Calculated properties

Calculations on triclinic CuHfO3 (No. 2) with DFT (r2SCAN) yield a crystallographic density D_x of 8.65 g/cm^3, an energy above the convex hull of competing phases of 58 meV/atom and an E_coh of 6.29 eV per atom.

With DFT (r2SCAN), we obtain for orthorhombic NbNi (No. 62) (NSP calculation) a crystallographic density D_x of 8.72 g/cm^3, an E_coh of 5.67 eV per atom and a N(E_F) of 0.752 per eV per atom.

With r²SCAN+rVV10, we obtain for orthorhombic TaNF2 (No. 74) a crystallographic density D_x of 8.18 g/cm^3, an energy above the convex hull of competing phases of 74 meV/atom and an E_coh of 6.27 eV per atom.

With r²SCAN+U+rVV10, we obtain for orthorhombic (H3O)Fe(AsF6)2F (No. 62) a crystallographic density D_x of 3.45 g/cm^3 and an energy above the convex hull of competing phases of 28 meV/atom.

Calculations on orthorhombic Na2Mg3Pb2 (No. 72) with DFT (r2SCAN) yield a crystallographic density D_x of 4.90 g/cm^3, an energy above the convex hull of competing phases of -9 meV/atom, an E_coh of 2.07 eV per atom and a N(E_F) of 0.01 per eV per atom.

Calculations on tetragonal Mn2ZnGaGe2 (No. 99) with DFT (r2SCAN) yield a crystallographic density D_x of 6.76 g/cm^3, an energy above the convex hull of competing phases of 33 meV/atom, an E_coh of 3.19 eV per atom and a N(E_F) of 0.32 per eV per atom.

Calculations on tetragonal SnSiO4 (No. 121) with r²SCAN+rVV10 yield a crystallographic density D_x of 5.13 g/cm^3, an energy above the convex hull of competing phases of 317 meV/atom and an E_coh of 5.47 eV per atom.

With r²SCAN+rVV10, we obtain for trigonal AgGaSnO2 (No. 164) a crystallographic density D_x of 7.67 g/cm^3, an energy above the convex hull of competing phases of 199 meV/atom, an E_coh of 4.24 eV per atom and a N(E_F) of 0.15 per eV per atom.

With DFT (r2SCAN), we obtain for monoclinic CaAs2Se4 (No. 5) a crystallographic density D_x of 4.18 g/cm^3, an energy above the convex hull of competing phases of 68 meV/atom and an E_coh of 3.26 eV per atom.

With DFT (r2SCAN), we obtain for rhombohedral Li3GeS2 (No. 166) a crystallographic density D_x of 2.45 g/cm^3, an energy above the convex hull of competing phases of 32 meV/atom and an E_coh of 3.59 eV per atom.

Calculations on triclinic SrV2O4Se2 (No. 2) with DFT (r2SCAN) yield a crystallographic density D_x of 4.35 g/cm^3, an energy above the convex hull of competing phases of 106 meV/atom, an E_coh of 5.26 eV per atom and a N(E_F) of 0.19 per eV per atom.

With r²SCAN+U+rVV10, we obtain for monoclinic GeW2O7 (No. 4) a crystallographic density D_x of 8.45 g/cm^3 and an energy above the convex hull of competing phases of 48 meV/atom.

With DFT (r2SCAN), we obtain for triclinic rubidium niobate a crystallographic density D_x of 4.30 g/cm^3, an energy above the convex hull of competing phases of -59 meV/atom and an E_coh of 5.87 eV per atom.

Calculations on trigonal Co2NbTe6 (No. 164) with r²SCAN+rVV10 yield a crystallographic density D_x of 7.47 g/cm^3, an energy above the convex hull of competing phases of 17 meV/atom, an E_coh of 3.82 eV per atom and a N(E_F) of 0.47 per eV per atom.

Calculations on triclinic MnFe2IrO6 (No. 2) with r²SCAN+U yield a crystallographic density D_x of 6.88 g/cm^3 and an energy above the convex hull of competing phases of 97 meV/atom.

With DFT (r2SCAN), we obtain for orthorhombic Cr2Cu5Ga3 (No. 47) a crystallographic density D_x of 8.03 g/cm^3, an energy above the convex hull of competing phases of 95 meV/atom, an E_coh of 3.51 eV per atom and a N(E_F) of 0.33 per eV per atom.

Calculations on Pt4Ge (I41/amd) with DFT (r2SCAN) yield a crystallographic density D_x of 17.60 g/cm^3, an energy above the convex hull of competing phases of 15 meV/atom, an E_coh of 5.56 eV per atom and a N(E_F) of 0.41 per eV per atom.

Calculations on cubic Mg2Nb2MnIr3 (No. 224) with DFT (r2SCAN) yield a crystallographic density D_x of 11.56 g/cm^3, an energy above the convex hull of competing phases of 73 meV/atom, an E_coh of 5.54 eV per atom and a N(E_F) of 0.447 per eV per atom.

With DFT (r2SCAN), we obtain for tetragonal TaNb3Be4B4 (No. 101) a crystallographic density D_x of 7.45 g/cm^3, an energy above the convex hull of competing phases of -1 meV/atom, an E_coh of 6.32 eV per atom and a N(E_F) of 0.05 per eV per atom.

Calculations on tetragonal Mo7Si3 (No. 131) with DFT (r2SCAN) yield a crystallographic density D_x of 8.66 g/cm^3, an energy above the convex hull of competing phases of 95 meV/atom, an E_coh of 5.60 eV per atom and a N(E_F) of 0.56 per eV per atom.

Calculations on orthorhombic MgAlNbWN4 (No. 57) with DFT (r2SCAN) yield a crystallographic density D_x of 8.35 g/cm^3, an energy above the convex hull of competing phases of 71 meV/atom and an E_coh of 6.07 eV per atom.

With r²SCAN+rVV10, we obtain for orthorhombic Y2BiO5 (No. 71) a crystallographic density D_x of 6.53 g/cm^3, an energy above the convex hull of competing phases of 217 meV/atom, an E_coh of 5.90 eV per atom and a N(E_F) of 0.10 per eV per atom.

With DFT (r2SCAN), we obtain for FePtSi (Pnma) a crystallographic density D_x of 11.24 g/cm^3, an energy above the convex hull of competing phases of 83 meV/atom, an E_coh of 5.43 eV per atom and a N(E_F) of 0.31 per eV per atom.

Calculations on triclinic GeSeS2 (No. 2) with DFT (r2SCAN) yield a crystallographic density D_x of 3.13 g/cm^3 and an E_coh of 3.30 eV per atom.